Computed values

ordered Ta₀.₅Nb₀.₅Co₂Al₃ (I4/mmm), (100) in-plane biaxial strain of +1% by r²SCAN => average DOS within approximately ±0.4 eV of the Fermi level 0.491 states/eV per atom, strain energy 2.541 meV atom⁻¹, average in-plane normal stress (+ tensile, − compressive) 3.102 GPa
Zn2Ge2P3As (C2) by HSE (remark: doubtful) => electron effective mass m* 0.35 mₑ